NaMgPd2Sb2 in P-4m2; r²SCAN, from the optical spectrum; plasma energy of the free electrons 5.91 eV